Calculated properties

Within HSE06, LiBiO2 (Fdd2) is found to have a calculated band gap E_g of 1.71 eV.

Zn2InCrS5 (P21/c) was studied in r²SCAN+rVV10, where its calculated band gap E_g equals 1.49 eV.